DFT results

We ran rev-vdW-DF2 on CH2CN adsorbed on Ni-terminated δ-Ni2Si(100) (axes b < a < c) and found that its net Bader charge of the adsorbate is -0.41 e, its ΔΦ upon adsorption (1 adsorbate per 1.05 nm²) is -0.05 eV and its top harmonic vibrational frequency of the adsorbed species is 3052 cm⁻¹. When PCl3 adsorbed on non-crystalline Al$_2$O$_3$ with 7.2 surface OH groups per square nanometer (lateral cell area 1.11 nm², under 10 Pa of gas) is calculated with transition-state theory on optB88-vdW//r2SCAN+rVV10 (remark: not checked against measurements; includes a surface proton's move; one patch of a glass that a learned potential made; the slab has a lower form), the lg θ$_{eq}$ for molecular adsorption at 250 °C, with no reactions considered is -5.8. We ran LAK on r2SCAN geometries on an In atom (bonded to 6 O; to 5 O without the defect; 3.82 Å from the defect) at an O vacancy holding one H (charge -1; as H on metal; the missing O was bonded to 1 In, 1 Ga and 1 Zn; nearest metals Zn at 1.9 Å, In at 2.2 Å, Ga at 2.4 Å, Ga at 3.0 Å and Ga at 3.4 Å) in amorphous InGaZnO_x (In/Ga/Zn molar ratio 2/1/1) (remark: such values missed their lab check, which had only other elements; a learned potential made the glass; metals trap two of the electrons, and in HSE06 such forms are almost never as stable as charge +1; includes a lasting rearrangement of the glass) and found that its indium-115 quadrupolar coupling C_Q is 257 MHz. When the transition state for the gas-phase protolysis reaction NbCl$_5$ + CH$_3$OH → Nb(CH$_3$O)Cl$_4$ + HCl (on the S = 0 spin surface) is calculated with ωB97X-D3(BJ), the H-Cl distance (forming bond) is 1.44 Å and the Mayer bond order of the incipient H···Cl bond is 0.66.